First-principles data

rhombohedral InAl4As4Sb (R3m), -0.5% (0001) biaxial strain | DFT-r2SCAN | average volume per atom 25.0 Å3/atom
monoclinic Co2Pt3 (C2/m) | EAM (force field) | average volume per atom 13.3 Å3/atom
monoclinic Rb2Ge3Te5 (C2/m) | DFT-HSE06 | average volume per atom 36.8 Å3/atom
orthorhombic BaGdGe2 (Cmcm) | PET-OMat-S (machine-learned potential) | average volume per atom 28.9 Å3/atom
BaNiSn2 (Cmcm) | DFT-PBEsol | average volume per atom 25.3 Å3/atom
NaF5 (I41/amd), at 20 GPa | DFT-PBEsol | average volume per atom 9.8 Å3/atom
tetragonal MnPtRh2 (P4/mmm), P = 2.5 GPa | DFT-r2SCAN | average volume per atom 14.0 Å3/atom
rhombohedral Ni3In2Se2 (R-3m), uniaxially strained by +0.5% along [1-100] | DFT-PBEsol | average volume per atom 16.6 Å3/atom